Simulation summary

1. In0.0625Al0.125Ga0.8125N/Al0.8125In0.1875N heterojunction grown on GaN(0001): HSE06 + spin-orbit coupling (remark: this method failed a lab check: barrier for holes) valence band offset E_v(In0.0625Al0.125Ga0.8125N) − E_v(Al0.8125In0.1875N) 0.392 eV
2. In0.125Al0.6875Ga0.1875N/GaN heterojunction grown on ZnO(10−10): HSE06 + spin-orbit coupling (remark: this method failed a lab check: barrier for holes) valence band offset E_v(In0.125Al0.6875Ga0.1875N) − E_v(GaN) -0.343 eV
3. GaN/In0.125Al0.125Ga0.75N heterojunction grown on GaN(0001): HSE06 + spin-orbit coupling (remark: this method failed a lab check: barrier for holes) valence band offset E_v(GaN) − E_v(In0.125Al0.125Ga0.75N) -0.023 eV
4. Ge0.9375Si0.0625/Sn0.125Si0.875 heterojunction grown on Ge(001): HSE06 + spin-orbit coupling (remark: the electron barrier from the first layer into the second missed its lab check) valence band offset E_v(Ge0.9375Si0.0625) − E_v(Sn0.125Si0.875) 0.424 eV, calculated band gap E_g of Sn0.125Si0.875 0.733 eV
5. Ga0.5625Al0.4375N/In0.125Al0.375Ga0.5N heterojunction grown on GaN(0001): HSE06 + spin-orbit coupling (remark: this method failed a lab check: barrier for holes) valence band offset E_v(Ga0.5625Al0.4375N) − E_v(In0.125Al0.375Ga0.5N) -0.113 eV
6. Ge0.75Si0.25/Sn0.125Si0.875 heterojunction grown on Ge0.75Si0.25(001): HSE06 + spin-orbit coupling (remark: the electron barrier from the first layer into the second missed its lab check) valence band offset E_v(Ge0.75Si0.25) − E_v(Sn0.125Si0.875) 0.302 eV, calculated band gap E_g of Sn0.125Si0.875 0.860 eV
7. Al0.8125In0.1875N/GaN heterojunction grown on ZnO(0001): HSE06 + spin-orbit coupling (remark: this method failed a lab check: barrier for holes) valence band offset E_v(Al0.8125In0.1875N) − E_v(GaN) -0.360 eV
8. Ga0.375Al0.625N/Al0.8125In0.1875N heterojunction grown on GaN(0001): HSE06 + spin-orbit coupling (remark: this method failed a lab check: barrier for holes) valence band offset E_v(Ga0.375Al0.625N) − E_v(Al0.8125In0.1875N) 0.024 eV
9. Sn0.09375Si0.90625/Ge0.625Si0.375 heterojunction grown on Si(001): HSE06 + spin-orbit coupling (remark: the electron barrier from the first layer into the second missed its lab check) valence band offset E_v(Sn0.09375Si0.90625) − E_v(Ge0.625Si0.375) -0.327 eV
10. In0.25Al0.5625Ga0.1875N/GaN heterojunction grown on GaN(0001): HSE06 + spin-orbit coupling (remark: this method failed a lab check: barrier for holes) valence band offset E_v(In0.25Al0.5625Ga0.1875N) − E_v(GaN) -0.140 eV